Computed values

## InGaZnO4 in the amorphous phase, O atom (bonded to 2 In, 1 Ga and 1 Zn; 3.65 Å from the defect) at an O vacancy holding one H (charge -1; as H on metal; the missing O was bonded to 1 In, 1 Ga and 1 Zn; nearest metals Ga at 1.7 Å, Zn at 1.7 Å, In at 2.4 Å, Ga at 2.6 Å and In at 2.9 Å)
r2SCAN meta-GGA results
remark: not checked against measurements; a learned potential made the glass; it may ionize in a larger cell; metals trap two of the electrons, and in HSE06 such forms are almost never as stable as charge +1; without the cell's charged background, about 0.2 eV higher per unit of positive charge; with the core hole its sign may differ
initial-state O 1s core-level shift (CLS) from the mean O binding energy in the defect-free film: -0.11 eV
initial-state oxygen 1s core-electron binding energy minus that of the same atom without the defect: -0.16 eV